crystal & system & functional & remark & additional specific resistance due to the solute [fΩ m²] & area-specific resistance [fΩ m²] & mean electron reflection probability [%] & ballistic Landauer conductance per unit area [×10¹⁵ S/m²] \\
\hline
F at the Σ9 (114)[1-10] symmetric tilt boundary in face-centred cubic Rh & substituting for Rh, 0.82 solute atoms per nm² & PBEsol + Landauer transport & the same calculation in r2SCAN missed its lab check on pure metals' clean boundaries; may not be converged & 0.008 & 0.427 & 50.2 & 1.174 \\
Si at the Σ19 (331)[1-10] symmetric tilt grain boundary in fcc Cu & substituting for Cu, 3.59 solute atoms per nm² & PBEsol + Landauer transport & the same calculation in r2SCAN missed its lab check on pure metals' clean boundaries; may not be converged & 0.094 & 0.346 & 28.6 & 0.8267 \\